Computed values

At the r²SCAN+rVV10 level, tin silicide (SnSi₉) (space group P2₁) shows a calculated band gap of 0.59 eV.

According to hybrid DFT (HSE06), MoTeO₆ (space group P2₁/c) has a calculated band gap of 3.08 eV.